DFT results

compound & system & method & result \\
\hline
first transition state in the aqueous oxidation of the Ge-H bond of Ge(GeH3)(OH)2-H (a cluster model of germanium) by HO2⁻ & 3 further explicit waters, etchant at 1 mol/L, multistep oxidation; at this point: Ge-O forms and H transfer & B3LYP-D4/C-PCM & length of the Ge–H bond to the leaving group 1.539 Å; imaginary frequency magnitude 763 cm^-1; bond-forming Ge–O distance 2.718 Å; angle between the forming bond and the leaving-group bond 76 deg \\
pre-reactive complex in the gas-phase insertion reaction of GeH$_4$ with GeH$_2$ to give GeH$_3$GeH$_3$ & spin singlet & ωB97X-D3(BJ) & d(Ge–H) for the bond broken by the reaction 1.61 Å; Ge–H Mayer BO (bond cleaved in the reaction) 0.64; internuclear distance R(Ge–Ge) of the bond created by the reaction 2.97 Å; MBO(Ge–Ge) for the bond made in the reaction 0.33; distance between the Ge and H atoms that become bonded in the reaction 1.82 Å; Mayer bond order of the new Ge–H bond made by the reaction 0.32 \\
second transition state in the aqueous oxidation of the Ge-H bond of Ge(OH)3-H by peracetic acid & 3 further explicit waters, etchant at 1 mol/L, multistep oxidation; at this point: H-O forms, Ge-H breaks and O-O breaks & B3LYP-D4/C-PCM & length of the Ge–H bond to the leaving group 1.640 Å; imaginary frequency magnitude 843 cm^-1 \\
gaseous GeHMe & name: hydrido(methyl)germanium & ωB97X-D3(BJ) & distance from the germanium centre to a ligand hydrogen atom 1.594 Å; R_Ge–C 1.985 Å; θ_C-Ge-H 94 deg \\
gaseous GeHCl⁻ & doublet, anion of: chlorogermylene & ωB97X-D3(BJ) & R_Ge–H 1.613 Å; R_Ge–Cl 2.346 Å; θ_Cl-Ge-H 93 deg \\
gaseous GeH(OMe)3⁺ & doublet, cation of: trimethoxygermane & ωB97X-D3(BJ) & distance from the germanium centre to a ligand hydrogen atom 1.516 Å; shortest distance from the central germanium atom to a ligand oxygen atom 1.717 Å; longest center-to-ligand Ge–O distance 2.002 Å; θ$_{min}$(H–Ge–O) 98 deg; maximum bond angle θ(H-Ge-O) 122 deg; smallest O–Ge–O bond angle 99 deg \\
intermediate in the aqueous cleavage of the Ge-H bond of GeF3-H by F⁻ & 3 further explicit waters, etchant at 1 mol/L, associative path; at this point: adduct & B3LYP-D4/C-PCM & length of the Ge–H bond to the leaving group 1.523 Å; new Ge–O bond length 1.808 Å; angle between the newly bound group and the leaving group at the reaction center 127 deg \\
second intermediate in the aqueous cleavage of the Ge-H bond of Ge(OH)3-H by F⁻ & 3 further explicit waters, etchant at 1 mol/L, associative path; at this point: with the bond broken and a new group on the center & B3LYP-D4/C-PCM & length of the Ge–H bond to the leaving group 3.454 Å; new Ge–F bond length 1.774 Å; angle between the newly bound group and the leaving group at the reaction center 133 deg \\
gaseous GeH2Me⁻ & singlet, anion of: dihydrido(methyl)germanium & ωB97X-D3(BJ) & distance from the germanium centre to a ligand hydrogen atom 1.614 Å; R_Ge–C 2.051 Å; θ_C-Ge-H 96 deg; angle H-Ge-H 94 deg \\
aqueous Ge(SiH3)3-H & before any attack on the bond shown by the dash & B3LYP-D4/C-PCM & length of the Ge–H bond to the leaving group 1.547 Å \\